| Crystal | Space group | System | Method | Result |
|---|---|---|---|---|
| Al<sub>2</sub>GaIn<sub>3</sub>N<sub>6</sub> | #156 | - | MACE-MPA-0+D3(BJ) (machine-learned potential) | ΔH<sub>f</sub> -0.55 eV atom⁻¹ |
| rock salt ClCs | #225 | uniaxial ε_[110] = +2%, ε<sub>⊥</sub> = 0 | GGA-PBEsol | mean nearest-neighbor separation 3.444 Å; d<sub>min</sub>(Cs–first shell) 3.444 Å; longest Cs bond length in the first coordination shell 3.479 Å |